Simulation summary

crystal; system; functional; remark; result
4H-SiC; Mn_Si, 4H, site Si_k, q = +1, 2S = 2, n_def = 1 × 10²⁰ cm⁻³, no phonon-carrier scattering; HSE06 (partly with r2SCAN force constants) + T-matrix and Boltzmann transport; "the same calculation in r2SCAN missed its lab check on dopants that give free carriers; the defect's scattering is probably a little low; leaves out scattering by the defect's spin or reorientation; from a small supercell, whose images affect the defect strongly"; "mode-averaged phonon-defect scattering rate at 2 THz with only the interatomic force constants (IFCs) perturbed 0.10 ns⁻¹; mode-averaged phonon-defect scattering rate at 3 THz with only the interatomic force constants (IFCs) perturbed 0.53 ns⁻¹; mode-averaged phonon-defect scattering rate at 4 THz with only the interatomic force constants (IFCs) perturbed 1.7 ns⁻¹; mode-averaged phonon-defect scattering rate at 6 THz with only the interatomic force constants (IFCs) perturbed 11 ns⁻¹; mode-averaged phonon-defect scattering rate at 8 THz with only the interatomic force constants (IFCs) perturbed 77 ns⁻¹; mode-averaged phonon-defect scattering rate at 12 THz with only the interatomic force constants (IFCs) perturbed 50 ns⁻¹"
cubic diamond (C); substitutional erbium impurity, charge -1, no free-carrier scattering, 1e20 defects/cm³; PBEsol (partly with r2SCAN force constants) + T-matrix and Boltzmann transport; "the same calculation in r2SCAN missed its lab check on dopants that give free carriers; from a small supercell, whose images affect the defect strongly"; "mode-averaged phonon-defect scattering rate at 4 THz with only the interatomic force constants (IFCs) perturbed 9.7 ns⁻¹; mode-averaged phonon-defect scattering rate at 6 THz with only the interatomic force constants (IFCs) perturbed 280 ns⁻¹; mode-averaged phonon-defect scattering rate at 8 THz with only the interatomic force constants (IFCs) perturbed 470 ns⁻¹; mode-averaged phonon-defect scattering rate at 12 THz with only the interatomic force constants (IFCs) perturbed 100 ns⁻¹; mode-averaged phonon-defect scattering rate at 16 THz with only the interatomic force constants (IFCs) perturbed 180 ns⁻¹; mode-averaged phonon-defect scattering rate at 24 THz with only the interatomic force constants (IFCs) perturbed 130 ns⁻¹"